First-principles data

CHCHC* → C2H2* + C* on Al-terminated θ-CuAl2(001) by RPBE//rev-vdW-DF2 (remark: not checked against measurements) => energy change of the surface reaction, each species adsorbed on its own 0.52 eV
BuSH adsorbed on 4H-SiC(0001), with one OH on each top Si atom, intact molecule, surface coverage 1.02 nm^-2 by ωB97M-V//r²SCAN+rVV10 (remark: not checked against measurements; an idealized termination) => adsorption energy, defined as E(adsorbate/surface) − E(surface) − E(free adsorbate) -0.57 eV
adsorbate cyclo[C(CH2)CHCHCHCH] on an Al3Sc(111) slab with Al and Sc both in the terminating layer by RPBE//rev-vdW-DF2 (remark: the same calculation in rev-vdW-DF2 missed its lab check) => energy of adsorption (negative = exothermic) -1.20 eV, E_f (vs. CH4(g), H2(g)) 7.23 eV
gas-phase dissociative electron attachment e⁻ + Ru(allyl)(CO)2 → Ru(CO)2 + allyl⁻ by PBE0-D3(BJ)//ωB97X-D3(BJ) (remark: not checked against measurements) => E_th (thermochemical, 0 K) 2.74 eV
C/Ru(10-10) penetration TS, C areal density 1.4 nm⁻², path endpoints: lowest-energy subsurface sites ≤ 2.15 Å and 2.15–4.3 Å deep by rev-vdW-DF2 => maximum atomic displacement d_max in the host 0.43 Å, energy penalty for host lattice deformation 2.02 eV
GaN(0001), with H on three in four of the top Ga atoms, band of the bend of GaH bonded to three N (9 modes per cell), slab model with a cell area of 1.0 nm² by PBEsol (remark: the slab has an unscreened polarization field) => ω_harm (intensity-weighted mean) 526 1/cm
aqueous Si–N hydrolysis of the Si(NH2)2F-NH2 cluster model of SiN_x with water as the attacking species, in neat water with 3 additional explicit waters, associative route by r²SCAN-D4/SMD//B3LYP-D4 (remark: this method missed its lab check) => Gibbs free energy of the product complex relative to the separated reactants at 25 °C -80.1 kJ/mol
pristine Cu(111), N atom (bonded to 3 Cu of the surface) of adsorbed atomic N, 1.14 nm⁻² coverage by PBEsol ΔSCF on r²SCAN+rVV10 geometries (remark: not checked against measurements) => XPS chemical shift of N 1s vs. N bonded to 3 H in NH3(g) (adsorbate-free surface work function added) -4.59 eV
a (110) superlattice of perovskite SrTiO3 and CaTiO3, 1 and 1 cation planes in turn, stress-free, space group P42mc by r²SCAN+rVV10 (remark: not checked against measurements) => ECN of Ca 7.6, maximum displacement of calcium atoms from their ideal sites 0.45 Å, mean distance between titanium and its coordinating neighbours 1.942 Å, min. Ti bond length 1.839 Å, ECN of Ti 5.6, maximum displacement of titanium atoms from their ideal sites 0.15 Å
β-Si3N4(0001) surface with OH and NH densities of 6.0 and 6.0 nm⁻², respectively, inhibitor layer of bis(dimethylamino)dimethylsilane (bound by SiMe2(NMe2)2 + H* → SiC4H12N* + C2H7N), 1.50 nm² periodic slab model by HSE06-D3(BJ)//r²SCAN+rVV10 (remark: r2SCAN+rVV10 missed its lab check on layers' densities and losses; the slab has a lower form) => saturation density of molecules, until sites are exhausted or further molecules bind over 0.6 eV more weakly than the first 2.0 molecules per nm²
α-aluminium oxide, Al-site In, charge state 0, 1×10²⁰ defects per cm³ by PBEsol (partly with r²SCAN force constants) + T-matrix and Boltzmann transport (remark: the same calculation in r2SCAN missed its lab check) => average mass-only phonon-defect scattering rate at 2 THz 1.2 ns⁻¹, average mass-only phonon-defect scattering rate at 3 THz 11 ns⁻¹, average mass-only phonon-defect scattering rate at 4 THz 100 ns⁻¹, average mass-only phonon-defect scattering rate at 6 THz 130 ns⁻¹, average mass-only phonon-defect scattering rate at 8 THz 72 ns⁻¹, average mass-only phonon-defect scattering rate at 12 THz 38 ns⁻¹
ordered Hf0.5Zr0.5O2 in #7, Hf-site La, polar orthorhombic phase, Hf and Zr in alternate (001) planes, charge +2, spin 3/2, about C1 symmetry, nucleus: Zr with 7 O at 2.03 to 2.28 Å, 7.65 Å from the atom with the most spin by HSE06 (remark: a lower, rearranged state exists; the defect's images may have set the spin's place; the isotropic part lacks core polarization) => ⁹¹Zr dipolar hyperfine term T (A∥ = a_iso + 2T) -1.84 MHz
interstitial Ir in amorphous W39Si23N38, relaxed from the largest voids, site-averaged by r2SCAN (remark: this method missed its lab check; a learned potential made the glass; the glass settled further at some sites; single hops understate the barrier to diffusion) => lowest single-hop migration barrier 1.63 eV, E_sol at the saddle point of the easiest hop, referenced to bulk Ir 2.03 eV
amorphous Al2O3 capped with amorphous ZrO2, Al atom (bonded to 5 O at 1.81 to 1.98 Å; 5.6 Å into the amorphous Al2O3 from the interface) in a stack by r²SCAN ΔSCF on HSE06 geometries (remark: atoms' shifts narrowly missed their lab check; one small model of the interface; the frozen core made Al's shifts 12% off in test molecules) => ΔBE(Al 2p) vs. the amorphous Al2O3 interior mean -0.12 eV
freestanding (-111)-oriented monoclinic HfO2 (P21/c) thin film with a thickness of 3 cation layers, 4 O removed per 44 Å² of each surface, with 2 F added in place of each by r²SCAN+rVV10 (remark: not checked against measurements) => percent change in the distance between cation planes 1 and 2 with respect to the bulk (counting inward from each surface and averaging the two) 5.6 %
AlAu in #11, randomly distributed Au vacancies, Au-site fraction 12%, overall site fraction 6.0/100 by r²SCAN on PBEsol geometries (remark: the perfect host distorts too; a cell changed shape, which a film might not allow) => g(E_F), electronic density of states per atom at the Fermi level 0.23 states/(eV atom)
gaseous TaCl5(SMe2), name: pentachloro(dimethyl sulfide)tantalum by binary-encounter-Bethe (BEB) theory on Hartree-Fock orbitals with an ωB97M-V threshold (remark: not checked against measurements; Hartree-Fock's electronic state may differ from DFT's) => electron-impact TICS at 100 eV 26.5 Å², electron-impact TICS at 200 eV 20.7 Å², electron-impact TICS at 500 eV 12.0 Å², electron-impact TICS at 1000 eV 7.21 Å²
Me-amd adsorbed on Ni-terminated δ-Ni2Si(100) (axes b < a < c), Me-amd: N,N'-dimethylacetamidinate by rev-vdW-DF2 (remark: this method missed its lab check) => formation energy referenced to gas-phase CH4, NH3 and H2 2.91 eV
bare TiN(100) surface, reaction MoO2Cl2 → MoO2Cl* + Cl* at a full inhibitor layer of butylphosphonic acid (bound by BuPO3H2 → PC4H10O3* + ½ H2; 5.6 per nm²), A = 1.78 nm², P = 10 Pa by transition-state theory on rev-vdW-DF2//r²SCAN+rVV10 (remark: not checked against measurements; from a constrained structure, not a true saddle; its electronic state is in doubt; with estimated vibrations) => log10 of the surface reaction rate constant relative to the adsorbed state, k in s⁻¹, T = 400 °C -38.2
metathesis reaction AlCl3 + AlH(CH3)2 → AlHCl2 + Al(CH3)2Cl in the gas phase by ωB97X-D3(BJ) => length of the reacting Al–Cl bond in the first reactant 2.07 Å, Al–Cl Mayer bond order in the first reactant (reacting bond) 1.27, Hirshfeld stockholder charge of the first reactant's aluminum atom 0.54 e, separation between the Al and H atoms of the second reactant's reacting bond 1.59 Å, Mayer bond order (MBO) of the reactive Al–H bond in the second reactant 0.94, net atomic charge of Al in the second reactant from Hirshfeld analysis 0.55 e
substitutional carbon on the silicon site in the vicinity of the polar-face 4H-SiC/SiO2 interface, C-coordinated site (CN = 4) in 4H-SiC, d = 1.4 Å from interface 2, (000-1) C face in contact with SiO2 by HSE06 (remark: one site in one model; this method missed its lab check) => effective correlation energy U_eff at charge state 0 3.70 eV
amorphous Ta2O5 with 4.7×10¹⁴ OH/cm², reaction Ru(PhEt)(Et-chd) → RuC8H12* + C8H10* (Ru(PhEt)(Et-chd) = (1-ethyl-1,4-cyclohexadiene)(ethylbenzene)ruthenium), 1.27 nm² periodic slab model by optB88-vdW//r²SCAN+rVV10 (remark: r2SCAN+rVV10 missed its lab check on barriers; a lower path may exist; crowded by its periodic images; one patch of a glass that a learned potential made; the saddle may be that of another motion; the slab has a lower form) => E_a from the adsorbed state 1.69 eV, transition-state energy relative to the separated reactants 0.04 eV
LaF3(0001), reaction La* + NH3(g) → La(NH3)* at a top La atom (originally bonded to 9 F), 1.33 nm² cell by HSE06-D3(BJ)//r²SCAN+rVV10 (remark: not checked against measurements) => reaction energy of the ligand's uptake -0.91 eV
diamond cubic elemental silicon in #227, substitutional In next to the Li interstitial, lowest-energy structure taken separately for each charge by HSE06 => change in defect formation energy at -1.5% volumetric strain under hydrostatic deformation, charge state 0 155 meV, change in defect formation energy at +1.5% volumetric strain under hydrostatic deformation, charge state 0 -152 meV, strain-induced change in formation energy of the defect in charge state 0, most favourable orientation, (001) biaxial strain of -2% 260 meV, strain-induced change in formation energy of the defect in charge state 0, most favourable orientation, (001) biaxial strain of +2% -255 meV, ΔE_form (-1% strain, uniaxial stress ∥ [110], q = 0, most stable orientation) 51 meV, ΔE_form (+1% strain, uniaxial stress ∥ [110], q = 0, most stable orientation) -69 meV